DFT results

At the LAK on r2SCAN geometries level, an O atom (bonded to 1 In, 2 Ga and 2 Zn; to 2 Ga and 3 Zn without the defect; 3.49 Å from the defect) at interstitial H (charge -1; as H on metal; nearest metals Zn at 1.6 Å, Ga at 2.0 Å, Zn at 3.0 Å, Zn at 3.1 Å and In at 3.2 Å) in low-density amorphous InGaZnO₄ (5.53 g/cm³) (remark: such values missed their lab check; a learned potential made the glass; usually not the lowest form at this charge) shows a C_Q(¹⁷O) of 1.25 MHz.
At the HSE06 level, vacant O site near the boundary between non-crystalline Hf₀.₅Zr₀.₅O₂ and non-crystalline SiO₂ (5.6 Å into the a-Hf₀.₅Zr₀.₅O₂ layer from interface 1, bonded to 3 Zr, EF at EV(a-Hf₀.₅Zr₀.₅O₂), reference: O₂ molecules) (remark: one site in one model; not converged with the cell's size; a lower structure may be missing; not checked against measurements) shows an E_form(q = +2) of -2.46 eV.
At the r2SCAN level, interstitial O at the coincidence interface of C54 TiSi2(001) with bcc Ta(110) (solute coverage of one atom per 1.18 nm², 6 surface cells matched to 15, twisted by 10.7°, Ta under 1.6% and 0.2% strain, shortest axis taken as a and longest as c) (remark: not checked against measurements; an idealized interface, with no sites tried inside the Ta; the conductor would break within itself first) shows a free-surface segregation energy from an interstitial site in bulk TiSi2 (negative if bound) (solute on the Ta fracture surface) of -4.32 eV.
At the HSE06-D3(BJ)//r2SCAN+rVV10 with a ωB97M-V cluster correction level, the etch step (*Ge)(*GeCl)(*Si)SiCl + Cl2(g) → (*Ge)(*Si)SiCl2 + *GeCl2 (Cl2 breaking the Si-Ge dimer bond) on Si0.5Ge0.5(100)-(2×1), with one Cl on each dimer atom (1.22 nm² cell) (remark: r2SCAN+rVV10 missed its lab check on barriers; a lower path may exist; one random arrangement of the alloy) shows an intrinsic activation energy (relative to the adsorbed reactant) of 1.86 eV, a transition-state energy relative to the separated reactants of 1.68 eV, a reverse activation energy of 3.48 eV and an overall energy barrier (largest energy rise from any state to any later state) of 1.86 eV.
At the HSE06-D3(BJ)//r2SCAN+rVV10 level, the reaction O-[C3H9Si]* + MoCl5 → O-MoCl4* + [C3H9Si]Cl at a full inhibitor layer of (dimethylamino)trimethylsilane (bound by SiMe3(NMe2) + H* → SiC3H9* + C2H7N; 2.7 per nm²) on a-Al₂O₃ (7.2 OH/nm²) (1.11 nm² supercell) (remark: not checked against measurements; one patch of a glass that a learned potential made; the slab has a lower form) shows a transition-state energy relative to the separated reactants of 0.61 eV, an Ea from the adsorbed state of 1.44 eV, a reaction energy before product desorption, relative to the separated reactants of -1.47 eV and an overall reaction energy, separated reactants to separated products of -0.90 eV.
At the HSE06 (partly with r2SCAN force constants) + T-matrix and Boltzmann transport level, Ge replacing Mg (Ge_Mg) in magnesium oxide (charge +2, defect conc. 1E20 cm-3, w/o free-carrier scattering) (remark: the same calculation in r2SCAN missed its lab check on dopants that give free carriers) shows an average defect scattering rate of 2 THz phonons from mass contrast alone of 0.46 ns⁻¹, an average defect scattering rate of 3 THz phonons from mass contrast alone of 3.6 ns⁻¹, an average defect scattering rate of 4 THz phonons from mass contrast alone of 24 ns⁻¹, an average defect scattering rate of 6 THz phonons from mass contrast alone of 160 ns⁻¹, an average defect scattering rate of 8 THz phonons from mass contrast alone of 34 ns⁻¹ and an average defect scattering rate of 12 THz phonons from mass contrast alone of 19 ns⁻¹.
According to transition-state theory on r2SCAN+rVV10, the reaction Si2Cl6 → Si2Cl3* + Cl* + Cl* + Cl* (in which further bonds part too) on clean tungsten (110) surface (1.13 nm² surface unit cell, gas-phase pressure of 10 Pa) (remark: this method missed its lab check on sticking probabilities; a lower, reacted state exists; other bonds change too) has a log10 of the net rate per site in s⁻¹ at 150 °C, ignoring competing reactions of 4.2, a log10 of the net rate per site in s⁻¹ at 250 °C, ignoring competing reactions of 4.1, a log10 of the net rate per site in s⁻¹ at 350 °C, ignoring competing reactions of 4.0 and a log10 of the net rate per site in s⁻¹ at 450 °C, ignoring competing reactions of 3.7.
According to RPBE, an unsaturated bond on a Si atom bonded to three N atoms, close to the interface of Si₃N₄ on the polar faces of GaN (5.1 Å into the amorphous Si3N4 from interface 2, the N face, (000-1), of GaN against Si3N4, total charge 0, reaction: Si-H + HF → Si-F + H2) (remark: one path at one site in one model; not checked against measurements) has a ΔEIS relative to a lone neutral passivated DB and HF gas of 0.72 eV, a TS energy vs. isolated neutral passivated site + HF(g) of 2.29 eV, a final-state energy relative to the isolated neutral passivated site and gas-phase HF of 1.72 eV and a reaction energy from isolated reactants to isolated products of -0.90 eV.